First-principles data

With MS0, we obtain for HgGa4P4Se (R3m, no. 160) an E_f of -0.4 eV per atom.
Calculations on Cd6Te4SSe (Cm, no. 8) with HSE06 yield an E_f of -0.6 eV per atom.
Calculations on Cr3Ru (Immm) with optPBE-vdW yield an E_f of 0.1 eV per atom.
With r2SCAN+D3(BJ), we obtain for Zr3SSe5 (P3m1, no. 156) an E_f of -1.6 eV per atom.
With PBEsol, we obtain for AuAlSe2 (C2/c, no. 15) an E_f of -0.5 eV per atom.
With r2SCAN+rVV10, we obtain for Hf3NbN4 (Pmmm) an E_f of -1.8 eV per atom.
With AM05, we obtain for ordered LaPtSb0.5P0.5 (P3m1, no. 156) an E_f of -1.2 eV per atom.
With PBEsol, we obtain for InAlPBi (Pmc21, no. 26) an E_f of -0.1 eV per atom.
Calculations on ordered Al0.75Ga0.25N (P-4m2, no. 115) with rev-vdW-DF2 (remark: doubtful: it includes the strain energy of another functional's geometry) yield an E_f of -1.3 eV per atom.
With optB88-vdW, we obtain for TiRhNiAl (F-43m) an E_f of -0.8 eV per atom.
Calculations on ordered PtS0.75Se0.5Te0.75 (P3m1, no. 156) with rVV10 yield an E_f of 0.0 eV per atom.
Calculations on Na2ScCl5 (P4/mmm) with PET-OMat-S (machine-learned potential) yield an E_f of -2.0 eV per atom.
With LDA, we obtain for NbZn2Ag (P4/mmm, no. 123) an E_f of -0.1 eV per atom.
Calculations on Ga3Al2P4Bi (R3m) with SOGGA yield an E_f of -0.2 eV per atom.
Calculations on In5Ni (P4/mmm, no. 123) with PBEsol yield an E_f of 0.0 eV per atom.
Calculations on TiZrAg (I4mm, no. 107) with PBEsol yield an E_f of -0.1 eV per atom.
With r2SCAN+SOC, we obtain for Ta2MoAsP2 (Amm2, no. 38) an E_f of -0.8 eV per atom.
Calculations on ordered Al0.25In0.75Te2 (Cm, no. 8) with rVV10 yield an E_f of -0.2 eV per atom.
Calculations on NaSrAs (F-43m, no. 216) with LDA yield an E_f of -0.9 eV per atom.
Calculations on VCu2 (Cmcm, no. 63) with LDA (remark: doubtful: it includes the strain energy of another functional's geometry) yield an E_f of 0.2 eV per atom.
Calculations on Be3Mg3S5Te (P3m1, no. 156) with MACE-MPA-0 (machine-learned potential) yield an E_f of -1.0 eV per atom.
Calculations on CdGa2HfO6 (P-3m1, no. 164) with r²SCAN (remark: doubtful: it includes the strain energy of another functional's geometry) yield an E_f of -2.4 eV per atom.
Calculations on ZrNbSiC (P63mc) with PBEsol yield an E_f of -0.7 eV per atom.
With HSE06, we obtain for BeCu2GeTe4 (I-4, no. 82) an E_f of -0.3 eV per atom.
With HSE06, we obtain for ZrAu2Al (P63/mmc, no. 194) an E_f of -0.6 eV per atom.
Calculations on TiIrGe (P63/mmc, no. 194) with PBEsol yield an E_f of -0.7 eV per atom.
With HSE06, we obtain for Rb2YH5 (I4mm, no. 107) an E_f of -0.2 eV per atom.
Calculations on TaWSe3Te (P3m1, no. 156) with r2SCAN+rVV10 yield an E_f of -0.6 eV per atom.
Calculations on Sr2Mg2Zn3AgSi4 (Cm, no. 8) with PET-MAD-S 1.6 (machine-learned potential) yield an E_f of -0.3 eV per atom.
Calculations on monoclinic fergusonite LuNbO4 with optB86b-vdW (remark: doubtful: it includes the strain energy of another functional's geometry) yield an E_f of -3.4 eV per atom.
With BLYP, we obtain for LaAuAl3 (I4mm, no. 107) an E_f of -0.7 eV per atom.
With MS2, we obtain for SnPbAuI7 (P1, no. 1) (remark: doubtful: it includes the strain energy of another functional's geometry) an E_f of -0.5 eV per atom.